Simulation summary

Calculations on Rh$_2$PdCu$_9$ (space group P4/mmm, tetragonal) with r²SCAN yield an average Bader volume per Rh atom of 15.5 Å³, an average Bader volume per Pd atom of 15.5 Å³ and an average Bader volume per Cu atom of 11.1 Å³.

With r²SCAN, we obtain for Y$_6$Si$_2$C (space group P2$_1$/c, monoclinic) an average Bader volume per Y atom of 21.5 Å³, an average Bader volume per Si atom of 38.1 Å³ and an average Bader volume per C atom of 20.6 Å³.

With r²SCAN, we obtain for Sc$_2$Rh$_5$Sn (space group Pbam, orthorhombic) an average Bader volume per Sc atom of 9.5 Å³, an average Bader volume per Rh atom of 17.8 Å³ and an average Bader volume per Sn atom of 16.4 Å³.

Calculations on Gd$_2$VZnAs$_2$O$_2$ (space group P$\bar{4}$m2, tetragonal) with r²SCAN yield an average Bader volume per Gd atom of 15.9 Å³, an average Bader volume per V atom of 12.6 Å³, an average Bader volume per Zn atom of 14.4 Å³, an average Bader volume per As atom of 28.2 Å³ and an average Bader volume per O atom of 12.8 Å³.

With r²SCAN+rVV10, we obtain for RbMnSbSe$_3$ (space group Cmc2$_1$, orthorhombic) an average Bader volume per Rb atom of 28.6 Å³, an average Bader volume per Mn atom of 14.5 Å³, an average Bader volume per Sb atom of 22.3 Å³ and an average Bader volume per Se atom of 36.2 Å³.

Calculations on CrV2Te4 (space group C2/m) with r²SCAN yield an average Bader volume per Cr atom of 13.0 Å³, an average Bader volume per V atom of 12.3 Å³ and an average Bader volume per Te atom of 33.7 Å³.

With r²SCAN+rVV10, we obtain for C$_9$H$_{15}$NO$_3$ (space group P2$_1$, monoclinic) an average Bader volume per C atom of 7.8 Å³, an average Bader volume per H atom of 6.4 Å³, an average Bader volume per O atom of 14.8 Å³ and an average Bader volume per N atom of 15.8 Å³.

With r²SCAN+rVV10, we obtain for C$_6$H$_6$S$_6$ (space group P2$_1$/c, monoclinic) an average Bader volume per C atom of 10.3 Å³, an average Bader volume per H atom of 5.3 Å³ and an average Bader volume per S atom of 24.0 Å³.

Calculations on TiCoPt$_6$ (space group P4/mmm, tetragonal) with r²SCAN yield an average Bader volume per Ti atom of 8.6 Å³, an average Bader volume per Co atom of 10.0 Å³ and an average Bader volume per Pt atom of 16.6 Å³.

With r²SCAN, we obtain for Ba5Ga6 (space group P63/mcm) an average Bader volume per Ba atom of 36.1 Å³ and an average Bader volume per Ga atom of 32.5 Å³.

With r²SCAN, we obtain for K6U2Mo4O21 (space group P-1) an average Bader volume per K atom of 20.3 Å³, an average Bader volume per U atom of 14.4 Å³, an average Bader volume per Mo atom of 11.3 Å³ and an average Bader volume per O atom of 18.3 Å³.

With r²SCAN, we obtain for CaRhAsF (space group P4/nmm, tetragonal) an average Bader volume per Ca atom of 12.5 Å³, an average Bader volume per Rh atom of 18.0 Å³, an average Bader volume per As atom of 22.3 Å³ and an average Bader volume per F atom of 13.4 Å³.